When Os replacing Ti in rutile titanium dioxide (charge +3, spin 1/2, about D2h symmetry, nucleus: Ti with 6 O at 1.91 to 2.09 Å, 3.64 Å from the atom with the most spin, mean of 4 alike) is calculated with HSE06 (remark: hardly checked against measurements for such a metal), the principal titanium-47 hyperfine parameter closest to zero is -2.40 MHz, the intermediate-magnitude principal value of the ⁴⁷Ti hyperfine tensor is -2.45 MHz, the largest-magnitude principal value of the ⁴⁷Ti hyperfine tensor is -3.62 MHz and the core spin-polarisation contribution to the ⁴⁷Ti Fermi contact term is 0.22 MHz.
When the reaction SiH3CH3* → SiH2CH3* + H* on Si-terminated tetragonal WSi2(112) precovered with 8.0 Cl per nm² (1.24 nm² cell) is calculated with rev-vdW-DF2 (remark: this method missed its lab check on clean surfaces' barriers; the layer has a lower arrangement that the search missed; the surface itself rearranges; counts from the reactant's rearranged layer; the top may be too high, as its layer is in a higher form than the reactant's; may include a further rebuilding of the surface; it binds differently on the clean surface), the difference in gas-referenced transition-state energy between the covered and clean surfaces (covered − clean) is 1.53 eV.